At the r2SCAN+U level, copper metaborate (space group P42/mnm, no. 136) shows a formation energy of -2.03 eV/atom.
According to r2SCAN's bands fitted to HSE06's (with spin-orbit coupling), SSe8 (space group C2, no. 5) (temperature: 600, bands: hse06, carriers: holes, doping: 19) has a band gap of the bands used, in HSE06 with spin-orbit coupling of 1.80 eV.
At the r2SCAN+U level, Ag3CoMnNiO6 (space group C2, no. 5) (temperature: 300) shows a share of the heat-carrying phonons' scattering that is by four-phonon collisions at 300 K by the Boltzmann equation in r2SCAN+U of 15.7 % and a free path beyond which half of the heat is carried at 300 K by the Boltzmann equation in r2SCAN+U of 58.8 nm.
According to r2SCAN+rVV10, CoGeLiTi (space group F-43m, no. 216) has a calculated band gap of 1.43 eV.
According to hybrid DFT (HSE06), Al2La2Se5Te (space group Amm2, no. 38) has a calculated band gap of 0.87 eV.
According to DFT (r2SCAN), the (213) surface of Mg2AlSbN4 (space group I-4) (remark: may be polar) has a surface energy of 2.17 J/m2.
At the r2SCAN, with independent particles level, Si10Ta2W3 (space group Cccm, no. 66) shows a film's extinction coefficient k at 365 nm of 2.67 and a film's refractive index n at 365 nm of 4.35.
According to DFT (r2SCAN), Ni5Ag7Zn2Al2Ge2 (space group P4/mmm) (spin-orbit: if heavy) has a resistivity at 300 K of a square wire 8 nm wide in r2SCAN, with any correction for spin-orbit coupling of 22.2 μΩ cm.
According to DFT (r2SCAN), LuScAl2O6 (space group P21/m) has a density of 6.39 g/cm³, an energy above competing phases of 30 meV/atom and a cohesive energy of 6.84 eV/atom.
According to DFT (PBEsol), the (22-1) facet of AsBi2Cs3O12V2 (space group C2/c, no. 15) has a surface energy of 0.32 J/m2.
According to r2SCAN+D4, PtTe (space group R-3m, no. 166) has a formation energy of -0.23 eV/atom.
At the DFT (r2SCAN) level, boron oxyfluoride (space group Pca21, no. 29) shows a bulk modulus of 35 GPa.
According to hybrid DFT (HSE06), yttrium oxide (space group R-3c, no. 167) has a formation energy of -3.67 eV/atom. Measurements on Y2O3 (Ia-3) find a formation enthalpy of -1905.3 kJ/mol (298 K).
At the DFT (PBEsol) level, AlGaY (space group P63/mmc, no. 194) shows a shear modulus of 56 GPa and a Young's modulus of 136 GPa.
At the r2SCAN+rVV10 level, the (110) facet of Cd2GaS2Sb (space group Cmc21, no. 36) shows a surface energy of 0.52 J/m2.
According to DFT (r2SCAN), the (111) surface of AuGa2 (space group Fm-3m) has a surface energy of 0.75 J/m2.